First-principles data

Task: estimate the r2SCAN ΔSCF on r2SCAN+rVV10 geometries result for a surface O atom (bonded to H and Si, and to Hf of the adsorbate; level with the adsorbate-free surface's top heavy atom) beside the adsorbed product of the step O-HfCl3* + tBuOH → O-HfCl2(OtBu)* + HCl (earlier: HfCl4 binds at O-H and loses Cl as HCl) on α-cristobalite SiO2(101) with 4.9 single silanols per nm² (coverage 0.61 per nm²) (remark: its lab check passed, but had no case like this; the product may have lower forms).
Answer: EB(O 1s) (adsorbate-free surface E_vac = 0, calibrated to one experimental line) 539.34 eV, O 1s binding energy shift relative to the substrate peak 1.37 eV, O 1s XPS shift due to initial-state effects, measured from the substrate's own peak 1.28 eV and final-state term of ΔEB(O 1s) relative to the substrate peak 0.09 eV